Calculated properties

We ran PET-OMAD-S (machine-learned potential) on BaMgCu [No. 187] and found that its formation energy is 0.1 eV/atom.
We ran HSE06 on CaAuAgIn [No. 216] and found that its formation energy is -0.5 eV/atom.
We ran r2SCAN-L on CuAuAgIn [No. 119] and found that its formation energy is 0.0 eV/atom.
When Ba2AgCu [R3m] is calculated with PBEsol, the formation energy is -0.1 eV/atom.
We ran LDA on ZrPtGe [No. 216] (remark: doubtful: it includes the strain energy of another functional's geometry) and found that its formation energy is -1.0 eV/atom.
When LaScAl₂ [No. 225] is calculated with TPSS, the formation energy is -0.3 eV/atom.
When Rh₂SbAsSe₂ [No. 4] is calculated with PBEsol, the formation energy is -0.6 eV/atom.
When Mg₄Sc₄CoNi [No. 65] is calculated with SOGGA11, the formation energy is -0.2 eV/atom.
We ran PBEsol on NaRbSeO₄ [No. 82] and found that its formation energy is -1.4 eV/atom.
When Pd₂In₂Sn [No. 164] is calculated with HSE06 (remark: doubtful: it includes the strain energy of another functional's geometry), the formation energy is -0.6 eV/atom.
When Fr₂GeCl₄ [No. 139] is calculated with PBEsol, the formation energy is -1.5 eV/atom.
When Al3Ga2NPAs3 [Cm] is calculated with r²SCAN, the formation energy is -0.5 eV/atom.